With r²SCAN, we obtain for a Σ9 (221)[1-10] symmetric tilt grain boundary in face-centred cubic Au with Sn replacing Au at the boundary (76-site bicrystal (narrowest width 5.8 Å, GBs 13 Å apart) with one Sn per 0.51 nm² of GB, stretched normal to the GB plane at 0 K with the lateral cell vectors frozen) (remark: not checked against measurements; too small to tell from the scatter between runs) a change in ideal tensile strength (ITS) with respect to the undoped grain boundary of -2.5 %.